Compound & Symmetry & System & Theory & Remark & Result \\
\hline
(100)-oriented K2 O4 Os1 Rb1 surface & No. 119 & 9.5 Å thick layer & DFT (r2SCAN) & - & largest single-site spin moment (m$_{max}$) 0.558 μB \\
NiBa$_2$B$_2$O$_6$ & No. 12 & (0 1 0)-oriented surface, 7.9 Å film & hybrid DFT (HSE06) & - & largest single-site spin moment (m$_{max}$) 1.772 μB \\
copper germanate & No. 12 & - & HSE06+D3 & not the ground state & largest single-site spin moment (m$_{max}$) 0.740 μB \\
Cr2AsPS8 & Cm & - & DFT (LDA) & - & largest single-site spin moment (m$_{max}$) 2.467 μB \\
rubidium chloride & No. 160 & sulfur replacing chlorine (site 2 of 2), 7.14% S & CAM-B3LYP & doubtful: differences from other cells or methods may come from unequal k-meshes, smearings or other settings & largest single-site spin moment (m$_{max}$) 0.517 μB \\
La2NiPtO6 & P21/c & (010) surface, 8.5 Å film & hybrid DFT (HSE06) & - & largest single-site spin moment (m$_{max}$) 1.651 μB \\
NbSi$_{15}$N$_{16}$O$_8$ & No. 1 & - & AM05 & - & largest single-site spin moment (m$_{max}$) 0.726 μB \\
MnSr$_2$O$_3$Cl & No. 129 & (1 0 0)-oriented surface, 3.9 Å film & DFT-PBEsol & doubtful: the result may have an error that comes from the set-up or the analysis & largest single-site spin moment (m$_{max}$) 3.135 μB \\
K3CrH6 & Fm-3m & (110) surface, 5.9 Å film & hybrid DFT (HSE06) & - & largest single-site spin moment (m$_{max}$) 2.389 μB \\
Sr3V2O8 & R-3m & Rh substituting for Sr (10-fold site), 1 in 6 & BLYP & doubtful: differences from other cells or methods may come from unequal k-meshes, smearings or other settings & largest single-site spin moment (m$_{max}$) 2.273 μB \\
zinc molybdate & - & lithium replacing zinc in a sheet, 1 in 6 & DFT (r2SCAN) & - & largest single-site spin moment (m$_{max}$) 0.089 μB \\
Y$_{2}$MnSe$_{3}$S & R$\bar{3}$m, rhombohedral & - & DFT-PBEsol & - & largest single-site spin moment (m$_{max}$) 4.224 μB; energy relative to the composition-weighted average of Y$_2$MnS$_4$ and Y$_2$MnSe$_4$ in their Fd$\bar{3}$m forms 2.447 meV/atom \\
ZnPrSbO & No. 129 & (1 0 1)-oriented surface, 7.5 Å film & DFT-PBEsol & - & largest single-site spin moment (m$_{max}$) 1.956 μB \\
RbNiBr3 & P63/mmc & - & optPBE-vdW & not the ground state & largest single-site spin moment (m$_{max}$) 1.375 μB \\
vanadium niobium molybdenum oxide (VNbMo$_2$O$_{10}$) & No. 99 & - & HSE03 & - & largest single-site spin moment (m$_{max}$) 0.718 μB \\
chromium silver selenide (CrAg$_3$Se$_4$) & No. 215 & - & hybrid DFT (HSE06) & - & largest single-site spin moment (m$_{max}$) 2.676 μB \\